First-principles data

| Crystal | System | Method | Remark | Result |
|---|---|---|---|---|
| amorphous In-Ga-Zn oxide (In:Ga:Zn = 3:2:1) | O atom (bonded to 3 In and 1 Ga; 2.55 Å from the defect) at an O vacancy holding two H (charge +2; as one H on metal and a hydroxyl; the missing O was bonded to 2 In, 1 Ga and 1 Zn; nearest metals Ga at 1.9 Å, Zn at 2.4 Å, In at 2.7 Å, In at 3.0 Å and In at 3.7 Å) | DFT-r2SCAN | not checked against measurements; a learned potential made the glass; without the cell's charged background, about 0.2 eV higher per unit of positive charge; with the core hole its sign may differ | initial-state O 1s binding-energy shift (relative to its element's mean in the defect-free film) 0.34 eV; initial-state O 1s binding-energy shift (relative to the same atom without the defect) 0.17 eV |
| amorphous In-Zn mixed oxide with a molar In-to-Zn ratio of 1:2 | O atom (bonded to 1 In and 3 Zn; 3.21 Å from the defect) at an O vacancy holding one H (charge +1; as H on metal; the missing O was bonded to 1 In and 2 Zn; nearest metals Zn at 1.9 Å, In at 2.0 Å, Zn at 2.0 Å, In at 3.2 Å and Zn at 3.3 Å) | HSE06 on r2SCAN geometries | such values missed their lab check; a learned potential made the glass | quadrupole coupling C_Q of ¹⁷O -2.52 MHz |